[PET-MAD-S 1.6 (machine-learned potential)] NaPbIrH₆ (P3m1): formation energy per atom = -0.15 eV/atom